Cs2Zn2AsP (P-6m2), 1 + 1 superlattice | DFT (PBEsol) | calculated electronic band gap: 0.30 eV
Ba2SrMgSe4 (P2/m) | MACE-MPA-0 (machine-learned potential) | Voigt–Reuss–Hill shear modulus: 21.21 GPa | Young's modulus (Voigt–Reuss–Hill average): 54.51 GPa | frequency of the highest optical mode at Γ in the computed cell: 183.6 cm^-1 | Voigt-Reuss-Hill Poisson ratio ν_VRH: 0.285 | v_L (polycrystal): 3.899 km s⁻¹ | polycrystalline shear wave velocity: 2.137 km s⁻¹
Ru2NiPt8Au (Pmm2), SL with (m, n) = (2, 2) | DFT (PBEsol) | formation energy: 0.09 eV per atom
LaYTa2O8 (Cm), 1 + 1 superlattice | r2SCAN meta-GGA | formation energy: -3.53 eV per atom